Computed values

BiS₄SbY₄ in P4/mmm, #123 by DFT (PBEsol) -> mean atomic volume 26 A^3/atom
VPd5 in Cmmm, -0.8% biaxial strain in the (100) plane by PET-OMat-S (machine-learned potential) -> mean atomic volume 15 A^3/atom
Li2BaGeO4 in I-42m by DFT (r2SCAN) -> mean atomic volume 13 A^3/atom
Ir₅Sn₂ in P4/mmm, #123 by mBEEF -> mean atomic volume 16 A^3/atom